Simulation summary

GW (G0W0 from r²SCAN) predicts that alpha-TeO2 (space group No. 92) has a calculated band gap of 4.59 eV. In experiments on it, the optical gap is 3.75 eV (α).